First-principles data

amorphous SiBCN with 8% H (modelled as Si28B24N54C8H10), reaction Si-N + CH3OH → Si-OCH3 + H-N of one molecule with one Si-N bond, at one 1.79 Å bond picked as typical, with the attacked Si bonded to 4 N, and the leaving N to 3 Si at angles of 114° and 132° to the bond, at the transition state | r2SCAN+rVV10 (remark: the glass is a bond-switching model; other bonds change too; the attacked bond doesn't fully break) | imaginary-mode wavenumber with the rest of the host held rigid 1325 cm^-1 | distance between the attacked Si and the leaving N 1.85 Å | Si–O distance (attacked atom to the molecule's O) 2.44 Å | O–H distance (O from the molecule, H the transferred atom) 1.26 Å | distance between the leaving N and the transferred H 1.40 Å
polar Pca2₁ phase of ZrO2 with 6.25 cat.% Al and 3.12 cat.% W, σ = 0, Zr29Al2WO64 SQS (one configuration), homogeneous P reversal through Pbcm, O anions traversing the metal planes | HSE06 on r2SCAN+rVV10 geometries (remark: not checked against measurements) | energy barrier for polarization reversal 173.1 meV per formula unit
reaction AlH3(N(CH3)3)* → AlH2(N(CH3)3)* + H* on Ru(0001) precovered with 1.3 hfac per nm², 1.59 nm² cell, hfac: hexafluoroacetylacetonate | rev-vdW-DF2 | length of the breaking Al-H bond in the transition state 2.46 Å | transition-state imaginary-mode wavenumber with immobile slab atoms, sign dropped 380 cm^-1 | net Bader charge on the adsorbate in the activated complex 1.03 e | ΔE_ZPE‡ for the forward reaction -0.06 eV
(111) surface of germanium with every outermost atom terminated by a single hydrogen atom, etch step (*Ge)Si(OH)3 + HF(g) → *GeH + SiF(OH)3(g) (HF breaking the last Si-Ge back bond), 1.25 nm² surface cell | rev-vdW-DF2//r2SCAN+rVV10 (remark: r2SCAN+rVV10 missed its lab check on barriers) | energy barrier from the adsorbed reactants to the transition state 1.47 eV | TS energy relative to isolated reactants 0.98 eV | ΔE‡_rev (adsorbed products → TS) 2.17 eV
single fluorine atom on the (100) face of niobium | RPBE (remark: not checked against measurements) | adsorption energy relative to the free atom (negative = bound) -5.546 eV
m-hafnia, lutetium–lutetium defect pair (Lu_{Hf}–Lu_{Hf}), total magnetic moment 1 μB for q = -1 and 0 μB for q = -2, metastable configuration at q = -2 | HSE (remark: one charge is never the lowest (negative U); the pair isn't bound at some charges; from an extrapolated curve; such values missed their lab check) | lattice relaxation energy in charge state -1, starting from the relaxed structure of charge state -2 0.94 eV | HR factor, q = -1, starting at the q = -2 geometry 30
AlH(CH3) on Al/Rh-terminated RhAl(110) with 15.8 preadsorbed Al atoms/nm², surface cell area 1.01 nm² | RPBE//rev-vdW-DF2 (remark: the same calculation in rev-vdW-DF2 missed its lab check on clean surfaces; the surface itself rearranges; an adsorbed state may be short-lived; a bond is so stretched that an adsorbate may be little more than its pieces; the clean surface was searched harder than the layer) | ΔE_ads relative to the clean surface (positive = weaker adsorption) 1.42 eV
CH2CCHNCH2 on the Al/Cu-terminated (101) facet of the θ phase of CuAl2 | optB88-vdW//rev-vdW-DF2 (remark: the same calculation in rev-vdW-DF2 missed its lab check on binding energies) | free energy of adsorption with harmonic vibrational contributions at 200 °C and 10 Pa -1.23 eV | free energy of adsorption with harmonic vibrational contributions at 300 °C and 10 Pa -0.91 eV | free energy of adsorption with harmonic vibrational contributions at 400 °C and 10 Pa -0.60 eV
a-In–Ga–Zn–O with cation ratio In:Ga:Zn = 2:3:1, O atom (bonded to 2 In and 2 Zn; 3.25 Å from the defect) at an O vacancy (charge 0; the missing O was bonded to 2 Ga and 1 Zn; nearest metals Ga at 1.6 Å, Ga at 1.7 Å, Zn at 2.7 Å, Ga at 3.4 Å and Zn at 3.5 Å) | r²SCAN (remark: such values missed their lab check; a learned potential made the glass) | ¹⁷O quadrupole coupling constant (C_Q) -2.54 MHz | quadrupolar asymmetry 0.86
a-In–Ga–Zn–O with cation ratio In:Ga:Zn = 1:3:2, Zn atom (bonded to 4 O; to 5 O without the defect; 3.80 Å from the defect) at an O vacancy (charge 0; the missing O was bonded to 1 Ga and 3 Zn; nearest metals Zn at 1.2 Å, Ga at 1.4 Å, Zn at 3.0 Å, Zn at 3.2 Å and Ga at 3.2 Å) | r²SCAN (remark: not checked against measurements; a learned potential made the glass; includes a lasting rearrangement of the glass; with the core hole its sign may differ) | Zn 1s binding energy shift in the initial-state approximation, relative to the Zn mean in the pristine film 0.13 eV | change in the atom's initial-state Zn 1s binding energy on introducing the defect -0.01 eV
W diffusion along the Σ5 (001) twist grain boundary in bcc Mo | r²SCAN (remark: this method missed its lab check) | activation energy Q for diffusion parallel to [310], incl. any defect formation 2.60 eV | activation energy Q for diffusion parallel to [-130], incl. any defect formation 2.60 eV | activation energy in the easiest direction minus the bulk value -2.12 eV | activation energy in the easiest direction minus the bulk value, plus the segregation energy -2.09 eV
aqueous reaction of the OH⁻ ion with GeF3-NHGe(OH)3 (a model cluster for the oxidised surface of germanium nitride) that breaks the Ge–N bond, 3 additional explicit water molecules, 1 M etchant, associative mechanism | ωB97M-V/SMD//B3LYP-D4 (remark: this method missed its lab check; no saddle was found, so a constrained structure stands in for it) | electronic energy of the Ge–O bond-forming first transition state with respect to the separated reactants -81.7 kJ/mol